{"compound": "InAlP2:C (P-4m2, 12.5% of Al sites, [C] = 1.4×10²¹ cm⁻³)", "system": "ordered alloy, charge-neutral dopants repeated periodically, cell at the pristine-host r2SCAN lattice, dopant site symmetry m (Cs), spin-orbit omitted", "method": "HSE06 on r²SCAN geometries", "remark": "not checked against measurements; another form is close in energy, and other methods may prefer it; the valence band edge is ill-defined", "calculated mean energy of the majority-spin C p level in the gap above the valence band edge [eV]": 0.46, "calculated lower edge of the majority-spin C p in-gap level relative to the valence band maximum [eV]": 0.43, "calculated E_top(C p, majority spin, in gap) − E_VBM [eV]": 0.48, "occupation of the majority-spin C-p level between the VBM and CBM [%]": 100, "share on C of the majority-spin C p level in the gap [%]": 27}
{"compound": "carbon-doped cubic BN (space group F-43m), 6.25% B-site substitution, 5.3×10²¹ cm⁻³", "system": "ordered neutral dopants, r2SCAN lattice parameters of the pristine host, site symmetry 3m, spin-orbit coupling neglected", "method": "HSE06 on r²SCAN geometries", "remark": "not checked against measurements; the valence band edge is ill-defined", "calculated mean energy of the majority-spin C p level in the gap above the valence band edge [eV]": 3.61, "calculated lower edge of the majority-spin C p in-gap level relative to the valence band maximum [eV]": 3.43, "calculated E_top(C p, majority spin, in gap) − E_VBM [eV]": 3.69, "occupation of the majority-spin C-p level between the VBM and CBM [%]": 100, "share on C of the majority-spin C p level in the gap [%]": 46}